Within r²SCAN+rVV10, Na3 O1 S3 V1 (Pnma) (temperature: 80) is found to have a largest principal value of the r2SCAN BTE lattice thermal conductivity tensor at 80 K of 10.02 W/m·K, a Tr(κ$_{L}$)/3 of the isotopically pure material at 80 K (BTE, r2SCAN functional) of 7.47 W/m·K, a τ$_{4ph}$⁻¹/τ$_{tot}$⁻¹ for heat-carrying modes (r2SCAN-BTE, T = 80 K) of 4.4 %, a thermal-conductivity-weighted median phonon mean free path at 80 K from r2SCAN BTE calculations of 147.1 nm, an a-axis lattice thermal conductivity at 80 K (r2SCAN, phonon BTE) of 10.02 W/m·K and a κ$_{lat}$,b (80 K, BTE, r2SCAN) of 7.51 W/m·K.